gaseous PtBr3⁺, singlet, cation of: platinum tribromide | ωB97X-D3(BJ) | Pt–Br interatomic distance (central atom to ligand): 2.274 Å | Br–Pt–Br interatomic angle: 107 degrees
gaseous PtBr⁺, triplet, cation of: platinum monobromide | ωB97X-D3(BJ) | Pt–Br interatomic distance: 2.266 Å